orthorhombic silver vanadium fluoride AgVF7 (Cmcm) was studied in r²SCAN+U, where its V/N equals 14.4 Å³ per atom.